Computed values

With DFT-r2SCAN, we obtain for Ag2ZnBi (P4/mmm) a Bi 6p orbital occupancy per atom of 3.4 and a centroid of the occupied Bi 6p PDOS (E_F = 0) of -3.27 eV.

With r2SCAN+rVV10, we obtain for C₄H₁₂N₂O₈SeU (C2/m, No. 12) a U 5f orbital occupancy per atom of 2.6, a U 5f-band center vs. VBM (occupied states) of -1.56 eV, a C 2p orbital occupancy per atom of 3.1, a C 2p-band center vs. VBM (occupied states) of -4.44 eV, an O 2p orbital occupancy per atom of 4.5 and an O 2p-band center vs. VBM (occupied states) of -2.49 eV.

Calculations on Ca₂Ir₃Al (P6₃/mmc, No. 194) with DFT-r2SCAN yield an Ir 5d orbital occupancy per atom of 8.3, a centroid of the occupied Ir 5d PDOS (E_F = 0) of -2.51 eV, an Al 3p orbital occupancy per atom of 2.2 and a centroid of the occupied Al 3p PDOS (E_F = 0) of -3.59 eV.

With r2SCAN+rVV10, we obtain for CuMnTe₄ (P2₁/c, No. 14) a Te 5p orbital occupancy per atom of 4.4 and a centroid of the occupied Te 5p PDOS (E_F = 0) of -3.39 eV.